Calculated properties

crystal	system	theory	remark	ECN_av(Al)	mean Al–ligand bond length [Å]	avg. Al partial charge (Bader) [e]	d_min(Al–H) [Å]	mean change of the bond vectors well away from the dopants [Å]
freestanding HfO2 membrane with (111) faces and 6 cation layers, derived from the polar oIII polymorph (Pca2_1)	polar axis c, with 1 × (OH⁻ added on the positive face and H⁺ added on the negative face), doped with 1 Al for Hf and 1 interstitial H per 45 Å² cell, dopants in the outermost cation layer at the polarization's negative face	r2SCAN+rVV10	not checked against measurements; includes a lasting rearrangement of the host	4.9	1.839	2.50	2.50	0.00